P2O3 [P21/c] was studied in r2SCAN+rVV10, where its net moment equals 0.0 μB/atom.

titanium nickel germanide (TiNiGe) [Pnma, orthorhombic] was studied in r2SCAN, where its spin polarisation of the current, negative for the minority spin equals 0.00 %, its lowest plasma frequency of any direction equals 0.72 eV, its highest plasma frequency of any direction equals 1.18 eV, its resistivity times mean free path equals 122.9 10⁻¹⁶ Ω m², its resistivity times mean free path, along the best axis equals 83.4 10⁻¹⁶ Ω m² and its resistivity times mean free path, along the worst axis equals 195.9 10⁻¹⁶ Ω m².